First-principles data

We ran PW91 on the neutral Hg<sub>i</sub> defect in Ba<sub>2</sub>Pd<sub>7</sub>Hg<sub>3</sub>O<sub>14</sub> (space group No. 12) (26-atom host supercell) and found that its density of states within about 0.4 eV of the Fermi level is 0.302 states/eV per atom. We ran r2SCAN+SOC on WMoN2 (space group Pmc21) and found that its density of states within about 0.4 eV of the Fermi level is 0.368 states/eV per atom. When the As<sub>Si</sub> defect (next to 1 Co and 3 Ni) in Co<sub>2</sub>NiSi<sub>6</sub> (space group No. 164) (1-in-24 replacement) is calculated with r²SCAN, the density of states within about 0.4 eV of the Fermi level is 0.214 states/eV per atom. When the Pb<sub>Ti</sub> defect (next to 6 C) in Ti<sub>2</sub>CN (space group No. 166) (with 25% lead) is calculated with PBEsol, the density of states within about 0.4 eV of the Fermi level is 0.187 states/eV per atom. When the S<sub>Sb</sub> defect in gamma-magnesium silver antimonide (1-in-8 replacement) is calculated with LDA+SOC, the density of states within about 0.4 eV of the Fermi level is 0.198 states/eV per atom. When Cl substituting for Te (site 1 of 3) in Hf2ZrSe3Te3 (space group P3m1) (16.7% Cl) is calculated with PBE+D3(BJ), the density of states within about 0.4 eV of the Fermi level is 0.307 states/eV per atom. We ran PBEsol on the Sc<sub>Y</sub> defect in YB<sub>2</sub>C<sub>2</sub> (space group No. 127) (1-in-8 replacement) and found that its density of states within about 0.4 eV of the Fermi level is 0.170 states/eV per atom. We ran r²SCAN on the As<sub>P</sub> defect (next to 6 Mn and 3 Ni) in MnNiP (space group No. 189) (1-in-9 replacement) and found that its density of states within about 0.4 eV of the Fermi level is 0.471 states/eV per atom, its spin polarisation near the Fermi level is 0.12 %, its net spin moment of the cell is 32.58 μB and its largest spin moment on one atom is 3.537 μB. We ran PBE on Ta<sub>6</sub>CN<sub>2</sub> (space group No. 149) and found that its density of states within about 0.4 eV of the Fermi level is 0.308 states/eV per atom. We ran optB88-vdW on a neutral Mo vacancy in TiMoSe4 (space group P-6m2) (24-atom cell) and found that its density of states within about 0.4 eV of the Fermi level is 0.604 states/eV per atom. When the Ta<sub>Nb</sub> defect in TiNbGe<sub>4</sub> (space group No. 22) (with 25% tantalum) is calculated with r²SCAN, the density of states within about 0.4 eV of the Fermi level is 0.340 states/eV per atom. We ran LDA on ordered Cd<sub>0.2</sub>Mg<sub>0.8</sub>Se<sub>0.2</sub>Te<sub>0.8</sub> (space group No. 166) and found that its density of states within about 0.4 eV of the Fermi level is 0.182 states/eV per atom. We ran r²SCAN on the Sn<sub>Sb</sub> defect (4-fold site) in ordered In<sub>0.75</sub>Ga<sub>0.25</sub>As<sub>0.5</sub>Sb<sub>0.5</sub> (space group No. 6) (with 25% tin) and found that its density of states within about 0.4 eV of the Fermi level is 0.355 states/eV per atom. We ran PBEsol on MgAgLuB<sub>6</sub> (space group No. 38) and found that its density of states within about 0.4 eV of the Fermi level is 0.264 states/eV per atom and its energy of mixing from Mg2LuB6 and Ag2LuB6 in the Cmmm structure is 0.233 meV/atom. We ran PBE on silver(I) arsenate (space group No. 218) (remark: doubtful) and found that its density of states within about 0.4 eV of the Fermi level is 0.088 states/eV per atom. We ran PBE on BaPd<sub>2</sub>P<sub>2</sub> (space group No. 123) and found that its density of states within about 0.4 eV of the Fermi level is 0.342 states/eV per atom. Measurements on Mn4N (Pm-3m) find an ordered moment of 0.9 μB (for Mn, face-centre site). We ran PBEsol on tetramanganese nitride (space group No. 221) and found that its density of states within about 0.4 eV of the Fermi level is 0.938 states/eV per atom, its spin polarisation near the Fermi level is 44.18 % and its largest spin moment on one atom is 2.980 μB. When potassium metal (space group No. 229) is calculated with r²SCAN, the density of states within about 0.4 eV of the Fermi level is 0.743 states/eV per atom. When the P<sub>Ge</sub> defect (site 1 of 2) in Si<sub>3</sub>CGe<sub>2</sub> (space group No. 156) (1-in-8 replacement) is calculated with PBEsol, the density of states within about 0.4 eV of the Fermi level is 0.181 states/eV per atom. We ran optB88-vdW on S substituting for As in Nb2AsP (space group Imm2) (1 in 9) and found that its density of states within about 0.4 eV of the Fermi level is 0.298 states/eV per atom. When palladium silicide (space group No. 157) is calculated with LDA, the density of states within about 0.4 eV of the Fermi level is 0.199 states/eV per atom. We ran PBE+D3(BJ) on the neutral Se<sub>Te</sub> defect (site 2 of 2) in Pt<sub>3</sub>SSe<sub>3</sub>Te<sub>2</sub> (space group No. 156) (36-atom host supercell) and found that its density of states within about 0.4 eV of the Fermi level is 0.303 states/eV per atom. When a neutral C-on-N antisite (site 2 of 2) in Hf4CN3 (space group Cmmm) (32-atom cell) is calculated with r²SCAN, the density of states within about 0.4 eV of the Fermi level is 0.246 states/eV per atom. When ordered In<sub>0.25</sub>Al<sub>0.75</sub> (space group No. 47) is calculated with PBEsol, the density of states within about 0.4 eV of the Fermi level is 0.422 states/eV per atom. We ran r2SCAN+D4 on Lu<sub>2</sub>AgTl (space group No. 225) and found that its density of states within about 0.4 eV of the Fermi level is 0.565 states/eV per atom. When HfZr<sub>4</sub>C<sub>2</sub>N<sub>3</sub> (space group No. 8) is calculated with r²SCAN, the density of states within about 0.4 eV of the Fermi level is 0.243 states/eV per atom. When the P<sub>N</sub> defect (next to 3 Hf and 3 Zr) in HfZr<sub>2</sub>CN<sub>2</sub> (space group No. 156) (1-in-8 replacement) is calculated with PBEsol, the density of states within about 0.4 eV of the Fermi level is 0.295 states/eV per atom. We ran r²SCAN on the Hf<sub>Ti</sub> defect in G-phase Ti<sub>6</sub>Ni<sub>16</sub>Ge<sub>7</sub> (1-in-6 replacement) and found that its density of states within about 0.4 eV of the Fermi level is 0.632 states/eV per atom. We ran SCAN on the Zr<sub>Ti</sub> defect (3-fold site) in 312 MAX phase Ti<sub>3</sub>C<sub>2</sub>Ge (with 16.7% zirconium) and found that its density of states within about 0.4 eV of the Fermi level is 0.296 states/eV per atom. We ran r²SCAN on Ru substituting for Fe in FeCo2NiB2 (space group Cm) (1 in 6) and found that its density of states within about 0.4 eV of the Fermi level is 0.710 states/eV per atom, its spin polarisation near the Fermi level is -56.78 %, its net spin moment of the cell is 30.04 μB and its largest spin moment on one atom is 2.522 μB. When K<sub>2</sub>Pb<sub>3</sub>P (space group No. 166) is calculated with LDA (remark: doubtful), the density of states within about 0.4 eV of the Fermi level is 0.416 states/eV per atom. We ran GFN1-xTB (tight binding) on CSi<sub>7</sub> (space group No. 38) and found that its density of states within about 0.4 eV of the Fermi level is 0.173 states/eV per atom.